Mo(110) with half a monolayer of O adsorbed at three-fold hollows in a (2×1) pattern, surface Mo atom (bonded to O and 10 Mo, and to F of the adsorbate; 1.2 Å below the adsorbate-free surface's top heavy atom; one of 2 alike) beside reacted HF (split into F (on Mo) and H (on Mo)), coverage 0.89 per nm² by r2SCAN+rVV10 (remark: other products may be lower) => Mo–O bond length 2.01 Å, smallest bonded Mo–Mo distance 2.59 Å, length of the longest molybdenum–molybdenum bond 3.20 Å, interatomic distance of the Mo-F bond (substrate to adsorbate) 2.20 Å